First-principles data

Task: estimate the r²SCAN result for anti-Ruddlesden-Popper Ca4P2O.
Answer: formation energy -1.91 eV/atom

Task: estimate the r²SCAN result for CsCl-type OsSi.
Answer: formation energy -0.35 eV/atom
As measured, OsSi (P213) has a formation enthalpy of -65.2 kJ/mol, or -0.338 eV/atom (298 K).

Q: What does r²SCAN give for MgZr2N3 in Immm?
A: The formation energy is -1.73 eV/atom.

Task: estimate the r²SCAN result for Sr3H2(BH4)2F2 in P-1, triclinic.
Answer: formation energy -1.14 eV/atom

Task: estimate the r²SCAN result for PbMoO4 (lead molybdenum oxide) in P213, cubic.
Answer: formation energy -1.95 eV/atom
In experiments on PbMoO4 (wulfenite, I41/a), the formation enthalpy is -1051.9 kJ/mol (298.15 K).

Q: What does r²SCAN give for intermetallic Pt2InSn2 in P-3m1, trigonal?
A: The formation energy is -0.42 eV/atom.

Q: What does PBE give for CsPt2P2 in I4/mmm?
A: The formation energy is -0.51 eV/atom.

Q: What does r²SCAN give for AlSi3C4 in P-43m, cubic?
A: The formation energy is -0.07 eV/atom.

Q: What does r2SCAN+rVV10 give for KPdGe (potassium palladium germanide) in P4/nmm, tetragonal?
A: The formation energy is -0.36 eV/atom.

Task: estimate the r2SCAN+rVV10 result for CsPt5GaTe2 in P4/mmm.
Answer: formation energy -0.49 eV/atom

Q: What does r²SCAN give for intermetallic Li11Ir7Pt4Ga22 in R-3m, rhombohedral?
A: The formation energy is -0.53 eV/atom.

Q: What does r2SCAN+rVV10 give for Lu2CdSe4 in Fd-3m?
A: The formation energy is -1.71 eV/atom.

Task: estimate the r²SCAN result for Ba2BiInO6 in R-3.
Answer: formation energy -2.14 eV/atom

Q: What does r2SCAN+rVV10 give for CsPt5GaSb2 (cesium platinum gallium antimonide) in P4/mmm, tetragonal?
A: The formation energy is -0.53 eV/atom.

Q: What does r²SCAN give for Sr3ScRhO6 in R-3c?
A: The formation energy is -2.85 eV/atom.

Task: estimate the r²SCAN result for In2Hf4N3 (indium hafnium nitride) in R-3m, rhombohedral.
Answer: formation energy -1.33 eV/atom